Simulation summary

the gas-phase ligand-exchange reaction Ga(C2H5)3 + GeH4 → GaH(C2H5)2 + GeH3CH2CH3 was studied in ωB97X-D3(BJ), where its first reactant's reacting Ga–C bond length equals 1.98 Å, its Ga-C Mayer BO (reacting bond, reactant 1) equals 1.01, its Hirshfeld atomic charge on gallium in reactant 1 equals 0.50 e, its second reactant's reacting Ge–H bond length equals 1.53 Å, its MBO(Ge–H) for the reacting bond in the second reactant equals 0.96 and its Hirshfeld partial charge on the Ge atom of the second reactant equals 0.24 e.

Within ωB97X-D3(BJ), the formation of Ga(GeH2CH3)(CH3)2 from Ga(CH3)3 and GeH2 via gas-phase insertion is found to have a separation in the product of the gallium and carbon atoms whose bond was cleaved of 3.67 Å, a MBO of the broken Ga–C bond in the product of 0.00, a r_Ga–Ge (new bond, product geometry) of 2.43 Å, a Mayer bond index for the Ga-Ge bond formed in the product of 0.90, a r_Ge–C (new bond, product geometry) of 1.96 Å and a Mayer bond index for the Ge-C bond formed in the product of 1.07.